With r2SCAN, we obtain for Ta at the Sn position (Ta_Sn) in A15 Mo3Sn (Pm-3n) (1/8 substitution) a substitution energy of -0.04 eV.

Calculations on the (001) face of lanthanum diarsenide (P2_1/c) (d_slab = 15.2 Å) with HISS+SOC yield an electron affinity of 3.18 eV.

Calculations on Pd5Cu4 (I4/mmm) with r2SCAN yield a lattice constant a of 8.116 Å, a lattice constant c of 3.692 Å, a density of 10.74 g/cm³, a mean distance to the nearest neighbour of 2.635 Å and a shortest distance between two atoms of 2.633 Å.

Calculations on the (110) face of Ca5PdAu4 (P4/mmm) (d_slab = 10.0 Å) with LDA (remark: doubtful: it includes the strain energy of another functional's geometry) yield a surface energy of 1.00 J/m².

Calculations on Si at the Rh position (Si_Rh) in RhSn2 (I4/mcm) (1/8 substitution) with PBEsol yield a density of states within about 0.4 eV of the Fermi level of 0.429 states/eV per atom.

Calculations on Na at the Y position (Na_Y) in beta-YDS (1/6 substitution) with r²SCAN-L yield a net spin moment of the cell of 2 μB and a largest spin moment on one atom of 0.280 μB.

Calculations on TiAlN2 (R-3m) with PBEsol+DMFT yield a largest lasting moment of a d shell in the paramagnet of 0.139 μB, a largest instantaneous moment of a d shell of 1.437 μB and a mass enhancement of the quasiparticles of 1.246.

Calculations on As at the Si position (As_Si) (site 2 of 3) in WGeSi (Fmm2) (1/12 substitution) with HSE06 yield a density of states within about 0.4 eV of the Fermi level of 0.139 states/eV per atom.